First-principles data

* Rb6HgS4 in P63mc, Br substituting for S (8-fold site), 1 in 16: DFT (LDA) (remark: doubtful: it includes the strain energy of another functional's geometry) substitution energy -0.13 eV
* A-type Pm2O3, Pm_i^{0}, 30-atom supercell: DFT-HSE06 (remark: doubtful; 4f moments left out) net spin moment of the cell 0.500 μB, largest spin moment on one atom 0.201 μB
* α-SrSiO3 in C2/c, No. 15, Se_Si (site 2 of 2), 1 in every 6 substituted: DFT-r2SCAN calculated widest gap near the Fermi level 2.826 eV, calculated gap between filled and empty levels 2.826 eV
* orthorhombic Li4Ba2As3P in Amm2, No. 38: DFT-PBEsol volume 21.1 Å³ per atom
* BaPt2CuAu2 in Cccm: DFT-r2SCAN density of states within about 0.4 eV of the Fermi level 0.360 states/eV per atom, shear modulus (Hill average) 40.65 GPa, Young's modulus (Hill average) 109.2 GPa, energy of mixing from BaPt2Au3 and BaPt2Cu3 in the P6/mmm structure -13.03 meV/atom, Poisson's ratio (Hill average) 0.344, longitudinal speed of sound in a polycrystal 3.533 km/s
* tetragonal intermetallic MoCuAl4 in I4/mmm, No. 139, V_Cu^{0}, 24-site supercell, all Δμ = 0 relative to the elemental phases: DFT-HSE06 (remark: doubtful: it includes the strain energy of another functional's geometry) formation energy 1.17 eV
* HfZr3Co4Zn4 in Cm: DFT-r2SCAN density of states within about 0.4 eV of the Fermi level 0.562 states/eV per atom, energy of mixing from ZrCoZn and HfCoZn in the Cmcm structure 0.872 meV/atom
* tetragonal intermetallic Ti5Rh4Pt in P4/mmm, No. 123, (101)-oriented surface, 11.4 Å thick layer: r2SCAN+SOC work function 3.96 eV
* orthorhombic In3Ga2N5 (indium gallium nitride) in Imm2, No. 44, Ga_In^{0} (site 1 of 2), 30-site supercell, all Δμ = 0 relative to the elemental phases: PET-OMAD-S+D3(BJ) (machine-learned potential) formation energy -1.10 eV
* monoclinic intermetallic Hf9In2Ga25 in C2/m, No. 12, two dopants in close proximity: DFT-HSE06 density of states within about 0.4 eV of the Fermi level 0.219 states/eV per atom
* tetragonal intermetallic Pd4Ni in I4/mmm, No. 139, (001)-oriented surface, 9.3 Å thick layer: DFT-r2SCAN (remark: doubtful: two programs disagree under PBEsol) magnetic moment 0.41 μB per atom
* Ca2Nb4IrPt3 in Amm2: DFT-PBEsol density 9.973 g/cm³, mean distance to the nearest neighbour 2.695 Å, lattice constant a 5.972 Å, lattice constant b 6.197 Å, lattice constant c 11.06 Å, mean distance from Ir to its 5 nearest neighbours 2.559 Å